First-principles data

Zr$_{32}$Au$_{14}$C$_{16}$PS [P2$_1$/m] by DFT (r2SCAN) => ΔE vs. competing phases 77 meV per atom, cohesive energy E$_c$ 6.43 eV atom⁻¹, N(E$_F$) 0.57 per eV per atom